calcium diselenite(001) slab (space group C2/c), 13.4 Å slab by r²SCAN -> CBM depth below vacuum 3.01 eV
SrHSBr(11-20) slab (space group P63mc), 4.7 Å slab by rev-vdW-DF2 -> CBM depth below vacuum 2.88 eV
yttrium niobate(010) slab (space group P2/c), 5.4 Å slab by LDA -> CBM depth below vacuum 3.26 eV
WMoTeS2Se, sheet by r²SCAN (remark: doubtful) -> CBM depth below vacuum 4.66 eV
GeSi3 (space group P-4m2), (100) surface, 9.7 Å film, hydrogen-capped by HSE06 -> CBM depth below vacuum 3.35 eV
Cs5CuSb2(11-20) slab (space group R-3m), 6.3 Å slab by PBEsol -> CBM depth below vacuum 1.31 eV
CuC2NH2Br (space group P-1), sheet, 1-layer-thick film by rVV10 -> CBM depth below vacuum 3.92 eV
Ba2Si3O8 (space group P21/c), (100) surface, 12.4 Å film by vdW-DF2 -> CBM depth below vacuum 2.24 eV
Ti2Fe3Sb2(11-20) slab (space group R3m), 10.4 Å slab by HSE06 -> CBM depth below vacuum 3.76 eV
Nb2Mo3S7Se3, neutral S vacancy (site 6 of 7) in a sheet, 30-atom cell by HSE06 (remark: doubtful) -> CBM depth below vacuum 6.07 eV
Pb2Sn2HgS5 (space group Cm), (010) surface, 6.2 Å film by HSE06 -> CBM depth below vacuum 3.89 eV
RbCo3O6(010) slab (space group C2/m), 8.4 Å slab by PBEsol -> CBM depth below vacuum 5.35 eV
Fr2Ni3S4(110) slab (space group Fmmm), 5.1 Å slab by r²SCAN -> CBM depth below vacuum 2.72 eV
BaAs2Te2Se6(110) slab (space group P-1), 4.3 Å slab by r²SCAN -> CBM depth below vacuum 3.40 eV
AuGaTe2 (space group Ibam), sheet, number of layers: 2 by TASK -> CBM depth below vacuum 4.07 eV
Rb2CuAuCl2Br4(100) slab (space group I4/mmm), 14.8 Å slab by r²SCAN -> CBM depth below vacuum 5.40 eV
Y2SnTe4 (space group C2/m), (001) surface, 20.3 Å film by HSE06 -> CBM depth below vacuum 4.40 eV
BaHfWN4(100) slab (space group P21/m), 10.8 Å slab by PBEsol -> CBM depth below vacuum 3.41 eV
CsLiCu2Br4 (space group I222), (100) surface, 9.8 Å film by LDA -> CBM depth below vacuum 3.22 eV
CuGePS (space group R3m), (11-20) surface, 3.7 Å film by PBEsol -> CBM depth below vacuum 4.24 eV
TiSi2C3(11-20) slab (space group P3m1), 6.3 Å slab by r2SCAN+rVV10 -> CBM depth below vacuum 3.84 eV
Li2H6PtO6 (space group P-3), sheet, 1-layer-thick film by r²SCAN -> CBM depth below vacuum 1.35 eV
titanium(IV) sulfide (space group P63mc), sheet, number of layers: 5 by HSE06+D3 (remark: doubtful) -> CBM depth below vacuum 5.75 eV
BaMgBiH(100) slab (space group P4/nmm), 7.1 Å slab by r2SCAN+D3(BJ) -> CBM depth below vacuum 2.63 eV
TlHfS2F (space group P21/m), (100) surface, 15.0 Å film by PBEsol -> CBM depth below vacuum 4.76 eV
MgI2 (space group R-3m), sheet, 3 layers by HISS -> CBM depth below vacuum 2.44 eV
Ag2Cr2SnS6(010) slab (space group C2/m), 10.7 Å slab by r²SCAN -> CBM depth below vacuum 4.65 eV
Cs2MnCl6(110) slab (space group Fm-3m), 3.6 Å slab by WC -> CBM depth below vacuum 4.64 eV
H3OBr, neutral O vacancy in a sheet, cell size N_atoms = 35 by PBEsol (remark: doubtful) -> CBM depth below vacuum 2.15 eV
B2S2O9, sheet by PBEsol -> CBM depth below vacuum 2.49 eV
Ba2CaFeO6(110) slab (space group Fm-3m), 5.8 Å slab by LDA -> CBM depth below vacuum 4.40 eV
silver(I) fluoride(10-10) slab (space group P63/mmc), 5.3 Å slab by r²SCAN (remark: doubtful: the cell's symmetry or starting geometry may have kept it from a lower structure) -> CBM depth below vacuum 5.61 eV